Simulation summary

vapor-phase conversion of Co(CH2CHCH2)(CO)2 into CoH(CH2CHCH2)(SiHCl2)(CO)2 via SiH2Cl2 oxidative addition
functional: ωB97X-D3(BJ)
Co partial charge in the first reactant (Hirshfeld scheme): -0.01 e
reacting Si-H bond distance in reactant 2: 1.47 Å
Mayer bond order of the second reactant's reacting silicon–hydrogen bond: 0.94
Hirshfeld charge of the silicon atom in the second reactant: 0.35 e

Mo(111) with adsorbed CH3CH2CH3
functional: RPBE//rev-vdW-DF2
remark: the same calculation in rev-vdW-DF2 missed its lab check
adsorption energy E_ads (negative = bound): 0.16 eV
E_form using CH4 gas and H2 gas as references: 1.76 eV

wurtzite-phase AlN (0001) layer between two grounded O-terminated IrO2 (101) contacts, 8 cation planes thick, rutile IrO2 strained to fit the film, single domain, polarized from bottom to top, with one N moved from the film's outermost layer into the electrode at the bottom interface, one per 50 Å², neutral cell
functional: PBEsol on r²SCAN+rVV10 geometries
remark: not checked against measurements; an electrode reconstructed; the vacancy moved or changed its form; the defect is spread over several sites
energy with that N displaced into the electrode, relative to leaving it in place: -1.01 eV

a shorted capacitor of polar (Pca21) ZrO2 (001) between Ni-ended NiSi2(001) electrodes, 8 cation planes thick, fluorite-type NiSi2 strained to fit the film, abrupt single-domain model, polarization counted from cubic fluorite
functional: LDA on r²SCAN+rVV10 geometries
remark: not checked against measurements; the electrode is strained by up to 5.8%
normal component of the electric field within the film (negative if directed against the polarisation): 0.9 MV/cm

gaseous FeCl(CO)2, name: dicarbonylchloroiron
functional: ωB97M-V//ωB97X-D3(BJ)
remark: a ground state's spin is unsure
multiplicity of the electronic ground state: 4

reaction Ru(CH2CHCHCH2)(PhEt)* → Ru(CH2CHCHCH)(PhEt)* + H* on Ru(0001), PhEt: ethylbenzene
functional: r²SCAN+rVV10//rev-vdW-DF2
remark: the same calculation in rev-vdW-DF2 missed its lab check
Ea from the adsorbed reactant: 0.43 eV
transition-state energy relative to the gas-phase reactant: -3.48 eV

ZnInGaO4 (space group R3m), Er on In's site
functional: DD-RSH-CAM
remark: not converged with the cell's size; the carriers may be the host's own; a charge may not be stable
E_ZPL (electron capture, initial charge +1): 3.36 eV
dFC (electron capture, initial charge state +1): 1.34 eV
mean phonon energy Eph for capture of an electron by the +1 charge state: 40 meV
lower-bound estimate of the Huang–Rhys parameter S for electron trapping in charge state +1: 33.6
classical CC-diagram barrier to nonradiative electron trapping by a defect of charge +1: 0.76 eV
vertical emission energy for radiative electron capture by the +1 state: 2.02 eV

gas-phase dissociative electron attachment e⁻ + MgCpBr → MgCp + Br⁻
functional: PBE0-D3(BJ)//ωB97X-D3(BJ)
remark: not checked against measurements
thermochemical threshold at 0 K: 0.93 eV

rock-salt-structured MgO with Mg-site Be substitution (8 in 16 f.u.), a single unstressed quasi-random cell
functional: r²SCAN+rVV10
remark: not checked against measurements; the rock-salt cell is probably only metastable
ΔE vs. 0.5 rocksalt MgO + 0.5 wurtzite BeO: 474.1 meV per formula unit

gaseous hexamethyldisilazane (SiMe3(NHSiMe3)), N atom (bonded to H and 2 Si), single molecule in vacuum
functional: PBEsol ΔSCF on r²SCAN+rVV10 geometries
N 1s CEBE (vs. vacuum, calibrated to one measured line): 403.19 eV
ΔBE(N 1s) vs. gas-phase NH3 (reference N bonded to 3 H): -2.33 eV

dissociative electron attachment to gas-phase GaBr3(C2H4) yielding Br⁻ and GaBr2(C2H4)
functional: r²SCAN-D4//ωB97X-D3(BJ)
remark: not checked against measurements
thermochemical threshold at 0 K: 0.06 eV

methylated amorphous SiO2 with 2.8 × 10¹⁴ Si-CH3/cm² and 1.4 × 10¹⁴ OH/cm² (SiOCH model), reaction O-H* + HfCp2Cl2 → O-Hf(C5H5)2Cl* + HCl (HfCp2Cl2 = dichlorobis(cyclopentadienyl)hafnium), slab cell with a surface area of 1.45 nm²
functional: r²SCAN+rVV10
remark: not checked against measurements; one patch of a glass that a learned potential made; the slab may have a lower form
adsorbed-product state energy with respect to the isolated reactants: -0.59 eV
energy of the separated products relative to the separated reactants: -0.15 eV
ΔE, separated reactants → separated products, annealed surface: -0.26 eV
by-product desorption energy: 0.45 eV

the gas-phase dissociation FeI2(CO)⁺ (rearranged) → FeI(CO)⁺ + I
functional: ωB97M-V//ωB97X-D3(BJ)
remark: not checked against measurements; includes a large, rough spin-orbit shift; spin-contaminated
ΔE of dissociation at 0 K: 1.30 eV

hexagonal La2O3 (space group P-3m1), Mo on La's site
functional: hybrid DFT (HSE06)
remark: less sure for a partly filled d or f shell; r2SCAN misplaces the host's 4f levels; the carriers may be the host's own; a charge may not be stable; the host's gap may be too narrow
ε(3+/4+) − Ev: 0.53 eV
Ec − ε(3+/4+): 4.75 eV

YNiAl2 (space group Cmcm), r2SCAN cell and atomic positions, with b > c > a
functional: r²SCAN with spin–orbit coupling + Boltzmann transport with a constant mean free path
remark: the same calculation in r2SCAN missed its lab check; so anisotropic that a polycrystal's value can lie far from the mean
nH(295 K) from the magnitude of the mean Hall coefficient: 2.66 ×10²² cm⁻³
Hall mobility per nm of mean free path at 295 K: 1.33 cm²/Vs

hydroxyl-covered (0001) plane of α-phase Al2O3 with 15.3 × 10¹⁴ bridging OH groups per cm², ordered monolayer of the silanetriol C4H12O3Si (O-H* + R-Si(OH)3 → O-Si(OH)2R* + H2O, R = butyl), coverage 3.41 molecules nm⁻², 2 per surface cell
functional: BEEF-vdW on rev-vdW-DF2 geometries
remark: not checked against measurements; the silanes aren't cross-linked
SAM formation energy per molecule vs the unfunctionalized surface and gas-phase precursor (negative if exothermic): -0.23 eV